Task: estimate the LAK ΔSCF on r2SCAN geometries result for an O atom (neighbours In at 2.07 Å (which has 5 O), In at 2.18 Å (6 O), In at 2.25 Å (6 O)) in amorphous multicomponent oxide with In, Ga and Zn cations in a mole ratio of 3:1:1 (defect-free, melt-quenched sample 4) (remark: not checked against measurements; a learned potential made the glass).
Answer: core-level O 1s binding-energy shift (relative to its element's mean in the defect-free film) -0.73 eV

Q: What does ωB97M-V//ωB97X-D3(BJ) give for the gas-phase dissociation SiH3CH2SiH2Me⁺ → SiH2Me + CH2SiH3⁺ (rearranged) (parent molecule: 1,3-disilabutane) (remark: not checked against measurements)?
A: The dissociation energy at 0 K is 1.09 eV.

Q: What does r2SCAN+rVV10 give for a C atom (in C2H5S; bonded to 3 H and C) of the adsorbed product of the step OH* + EtSH → SEt* + H2O on hydroxyl-terminated bixbyite Y₂O₃(111) with 3.1 bridging OH groups per square nanometer (coverage 0.52 × 10¹⁴ cm⁻²) (remark: the product may have lower forms)?
A: The bond length C-H is 1.09 Å, the bond length C-C is 1.52 Å and the height above the adsorbate-free surface's top heavy atom is 2.4 Å.

Q: What does scalar-relativistic MP2 give for the Tc + Ru system (two neutral atoms in free space) (zero of energy at infinitely separated atoms, lowest electronic state obtained) (remark: not checked against measurements)?
A: The interaction energy (1 Å apart) is 180.2 eV, the interaction energy (1.1 Å apart) is 105.5 eV, the interaction energy (1.2 Å apart) is 60.36 eV and the interaction energy (1.3 Å apart) is 32.59 eV.

Task: estimate the r²SCAN result for N on O's site in amorphous In-Ga-Zn oxide (In:Ga:Zn = 4:2:3) (at an O site originally bonded to Zn at 2.08 Å, In at 2.11 Å, In at 2.18 Å, In at 2.21 Å) (remark: a learned potential made the glass; not checked against measurements, and a related check on crystals missed; a single hole may be bound too weakly; one site in one model).
Answer: transition level below conduction band (+1/0) 0.84 eV, transition level below conduction band (0/-1) 0.32 eV, transition level above valence band (+1/0) 0.19 eV and transition level above valence band (0/-1) 0.71 eV

Q: What does HSE give for Al_Si-Al_Si in silicon-I (lowest-energy configuration for each charge state) (remark: the pair may not be bound; a charge isn't stable at this strain)?
A: The change in formation energy at -2% biaxial strain in the (001) plane in the most favourable orientation (charge -2, Fermi level at the valence band top) is -36 meV and the change in formation energy at +2% biaxial strain in the (001) plane in the most favourable orientation (charge -2, Fermi level at the valence band top) is -516 meV.

Task: estimate the transition-state theory on rev-vdW-DF2//r2SCAN+rVV10 result for the reaction MoCl5 → MoCl4* + Cl* at a full inhibitor layer of methanethiol (bound by MeSH → CH3S* + ½ H2; 6.2 per nm²) on bare TiN(100) (1.78 nm² cell, gas at 10 Pa) (remark: not checked against measurements; from a constrained structure, not a true saddle; other bonds change too; the rate leaves out the wait in a deeper state, so may be far too fast; the top may be a constrained point on the way into the layer; with estimated vibrations).
Answer: log10 of the reverse rate constant in s⁻¹ (400 °C) 4.7

Task: estimate the DD-r2SCAN result for S_O in periclase (magnesia) (lowest-energy configuration for each charge state) (remark: not checked against measurements).
Answer: transition level above valence band (+2/+1) 1.40 eV, pressure coefficient of the transition level's height above the valence band (+2/+1) -30 meV/GPa and pressure coefficient of the transition level's depth below the conduction band (+2/+1) 94 meV/GPa

Q: What does HSE06 ΔSCF on r2SCAN geometries give for Au_Hf in HZO in Pc (polar orthorhombic phase, Hf and Zr in alternate (001) planes, charge +1, atom: O with 1 Hf at 2.02 Å and 2 Zr at 2.02 to 2.14 Å, 2.9 Å from the defect) (remark: such values missed their lab check)?
A: The core-level O 1s binding-energy shift (relative to the same site in the perfect crystal) is -0.49 eV and the core-level O 1s binding-energy shift (relative to the mean over O's sites in the perfect crystal) is -0.24 eV.

Q: What does r2SCAN+rVV10 give for HBr adsorbed on single-layer MoS₂ without a substrate (molecular adsorption, coverage 0.72 nm⁻²) (remark: not checked against measurements)?
A: The adsorption energy (negative if bound) is -0.17 eV.

Task: estimate the rev-vdW-DF2 result for the decomposition AlHI₂* → AlHI* + I* over Al-terminated γ-TiAl(110) (remark: this method puts whole depositions too far uphill).
Answer: reaction energy (each species adsorbed separately) 0.21 eV

Q: What does ωB97M-V//PBE0-D3(BJ) give for the gas-phase reaction Ni(C2Me2)(CO)3 → Ni(CO)3 + butyne (C2Me2: 2-butyne, butyne: 2-butyne) (remark: this method missed its lab check)?
A: The bond dissociation enthalpy at 298 K is 51.6 kJ/mol, the Gibbs energy of reaction at 298 K and 1 bar is 8 kJ/mol, the Gibbs energy of reaction at 500 K and 1 bar is -23 kJ/mol and the Gibbs energy of reaction at 700 K and 1 bar is -54 kJ/mol.